First-principles data

Calculations on PtPd2Ag6 (space group C2/m) with LDA (remark: doubtful) yield a density of states within about 0.2 eV of the Fermi level of 0.278 states/eV per atom. With r²SCAN, we obtain for Ag substituting for Ge in β-MoGe2 (space group I4/mmm) (1 in 18) a density of states within about 0.4 eV of the Fermi level of 0.357 states/eV per atom. Calculations on SnTe3 (001) (space group P4/nmm) (film thickness 12.9 Å) with GGA-PBEsol yield a work function of 4.91 eV. Calculations on AlHfNbO6 (100) (space group P4_2nm) (film thickness 7.0 Å) with GW (G0W0@r2SCAN) yield a calculated band gap of 5.23 eV. Calculations on the (110) surface of chalcopyrite CuBSe2 (space group I-42d) (5.6 Å film) with WC (remark: doubtful: it includes the strain energy of another functional's geometry) yield a surface energy of 0.41 J/m². With PET-OMat-S+D3(BJ) (machine-learned potential), we obtain for a neutral Al vacancy (site 1 of 2) in Ga3Al4P7 (space group R3) (28-atom cell, from the pure elements) a defect formation energy of 5.08 eV. Calculations on YAlSi (110) (space group I4_1md) (film thickness 5.7 Å) with r²SCAN yield a surface energy of 1.18 J/m². Calculations on Sn substituting for In in TiAgZnIn (space group P4mm) (1 in 8) with HSE yield a density of states within about 0.4 eV of the Fermi level of 0.398 states/eV per atom. Calculations on Mg4Ag5Zn (space group P4/mmm) with OFR2 (remark: doubtful: it includes the strain energy of another functional's geometry) yield an energy of formation of -0.17 eV per atom. With GGA-PBEsol, we obtain for V_N^0 (next to 2 Hf and 4 Zr) in Hf2Zr5NbN8 (space group P2/m) (32-atom host supercell) a density of states within about 0.4 eV of the Fermi level of 0.339 states/eV per atom. With HSE, we obtain for Zr4TiIn3 (100) (space group I4/mmm) (film thickness 10.8 Å) (remark: doubtful: it includes the strain energy of another functional's geometry) a surface energy of 1.50 J/m². With HSE12, we obtain for YPd7Si2 (space group I4/mmm) a density of states within about 0.2 eV of the Fermi level of 0.219 states/eV per atom.